Calculations on gaseous ZnEt2(OMe2)⁺ (doublet, cation of: (dimethyl ether)diethylzinc) with ωB97X-D3(BJ) yield a highest Hirshfeld spin population on one ethyl ligand of 0.67 and a Hirshfeld spin population on the dimethyl ether ligand of 0.01. Calculations on gaseous SiEt2Cl2⁺ (doublet, cation of: dichlorodiethylsilane) with ωB97X-D3(BJ) yield a highest Hirshfeld spin population on one ethyl ligand of 0.64 and a Hirshfeld spin population per Cl atom of 0.06. With ωB97X-D3(BJ), we obtain for gaseous ZnEt2(PMe3)⁺ (doublet, cation of: diethyl(trimethylphosphine)zinc) a highest Hirshfeld spin population on one ethyl ligand of 0.78 and a sum of Hirshfeld atomic spin populations over the PMe3 ligand of 0.04.